We ran DFT-PBEsol on monoclinic Ca$_3$LaCd$_4$Si$_4$ (space group C2/m) (remark: doubtful: the cell and its end members may not have kept one structure) and found that its formation energy referenced to the P63/mmc phases of LaCdSi and CaCdSi is 2.729 meV atom⁻¹.